At the GGA-PBEsol level, SiC (space group P63mc) (6H polytype, in tension along [2-1-10], other stresses relaxed) (remark: the same calculation in r2SCAN missed its lab check) shows an ideal tensile strength (first peak of the true stress) of 55.0 GPa.